DFT results

crystal & symmetry & system & theory & remark & net μ$_{spin}$ per cell [μ_B] & max. atomic spin moment m$_{s}$ [μ_B] \\
\hline
thallium tin trichloride & R-3, no. 148 & point defect In$_\text{Sn}$, sublattice concentration 1/6 & r2SCAN+rVV10 & - & 1 & 0.404 \\
NiMnCa$_{3}$O$_{6}$ & R-3c, no. 167 & point defect V$_\text{Mn}^{0}$, periodic cell with 44 atoms & r2SCAN+rVV10 & not the ground state & 21 & 2.564 \\